According to r2SCAN-D4//ωB97X-D3(BJ), the gas-phase dissociation YH(NHMe)2 → Y(NHMe)2 + H (remark: not checked against measurements) has a dissociation energy at 0 K of 2.95 eV.
At the HISS level, H interstitial close to the Si(001)/Si₄O₅N₂ interface (0.5 Å into the Si from interface 2, bonded to 1 N at charge +1, bonded to 1 Si at charge -1, Fermi level at the VBM of Si, against H2 molecules) (remark: one site in one model; its depth differs with its charge; not checked against measurements) shows a formation energy of the +1 charge state of -0.45 eV.
According to RPBE on rescaled PBEsol geometries, the (320) face of W [Im3̄m] (vicinal to (110), no surface reconstruction) (remark: not checked against measurements) has a surface energy σ of 3.4 J/m². When W (Im-3m) is measured, the mean surface energy is 2.9 J/m² (crystal-vapor).
According to PBE0-D3(BJ)//ωB97X-D3(BJ), the gas-phase reaction SiCl3(CH2CH2CH3) + SiH(OSiH3)3 → Si(OSiH3)3(SiCl2(CH2CH2CH3)) + HCl (second reactant: a molecular model of a hydride; surface modeled: silica) (remark: not checked against measurements) has a singlet TS enthalpy relative to isolated reactants (T = 298 K) of 212.5 kJ mol⁻¹.
At the rev-vdW-DF2 level, Al(C₂H₅)₂F/Al₃Ti(110) (Al-terminated) (remark: some starts fell apart, so it may be short-lived) shows a ΔZPE_ads of 0 eV, a Bader charge on the adsorbate (net) of -0.64 e, an adsorption-induced work function change at a coverage of one adsorbate per 1.4 nm² of 0.07 eV and a maximum harmonic vibrational wavenumber of the adsorbate of 2995 1/cm.
At the RPBE//rev-vdW-DF2 level, SiHF bound to the silicon-terminated (101̄1) face of hexagonal-phase MoSi₂ (remark: the same calculation in rev-vdW-DF2 missed its lab check) shows a formation energy (gas-phase references: HF, SiH₄, H₂) of -1.39 eV.
At the PBEsol ΔSCF on HSE06 geometries level, an As atom (bonded to 1 Al at 2.43 Å, 1 Ga at 2.44 Å and 1 In at 2.61 Å; 4.5 Å from the defect's centre; 1.0 Å into the In0.5Ga0.5As from the interface) at an As dangling bond (backed by one Al, one Ga and one In) (charge -1; 0.8 Å into the In0.5Ga0.5As from the interface) in a stack of As-terminated In₀.₅Ga₀.₅As(001)/Al₂O₃ heterostructure (remark: atoms' shifts narrowly missed their lab check; one small model of the interface; the alloy is an ordered stand-in) shows an As 3d XPS chemical shift relative to the average binding energy inside defect-free In₀.₅Ga₀.₅As of -0.83 eV, an As 3d core-level shift in the initial-state approximation, relative to the average for atoms inside the In₀.₅Ga₀.₅As in the absence of the defect of -0.96 eV and a final-state contribution to the As 3d binding-energy shift relative to the mean line inside defect-free In₀.₅Ga₀.₅As of 0.13 eV.
At the r2SCAN+rVV10 on r2SCAN geometries level, an extra Al atom in amorphous SiOₓ with x = 1.5 (charge 0, mean over cells) (remark: not checked against measurements; the glass is a bond-switching model) shows an energy barrier to migrate 10 Å from the most stable site of 2.25 eV.
At the RPBE level, 4-atom cobalt cluster on the (111) surface of platinum (minimum-energy configuration found, non-reacted with the surface) (remark: the same calculation in r2SCAN+rVV10 missed its lab check) shows an island binding energy per atom with respect to well-separated adatoms (> 0 if bound) of 0.28 eV, a single-atom removal energy, referenced to an isolated adatom on the surface of 0.38 eV, an E_f/atom, referenced to the bulk metal of 0.66 eV, an average binding energy per atom of the supported cluster, free-atom reference (positive = bound) of 3.69 eV and a fragmentation energy, N → 2 + 2 atoms, both fragments adsorbed of 0.89 eV.
At the rev-vdW-DF2 level, the reaction of gaseous W(CH₃)₆ with 2 SiH₄(g) to give solid WSi₂, 4 H₂(g) and 6 CH₃(g) (remark: this method missed its lab check, putting depositions too far uphill) shows an electronic energy of reaction of 6.17 eV, a Δ_rG at 200 °C, p_i = 1 bar for every gas of 0.86 eV, a Δ_rG at 300 °C, p_i = 1 bar for every gas of -0.10 eV and a Δ_rG at 400 °C, p_i = 1 bar for every gas of -1.06 eV.
According to r2SCAN with HSE06 band edges, S on O's site in α-Al2O3 [R-3c] (with the pure elements as reservoirs) (remark: not checked against measurements) has a defect formation energy at mid-gap of 7.03 eV and a most stable charge state with the Fermi level at midgap of 0.00 e.
At the a collision-limit estimate on ωB97M-V//PBE0-D3(BJ) with Lindemann falloff level, the gas-phase reaction CH3CCC(CH3)O → CH3CCCO + CH3 (remark: not checked against measurements) shows an upper bound on the rate constant as log10(k/s⁻¹), 300 °C, 100 Pa N₂ of -14.2.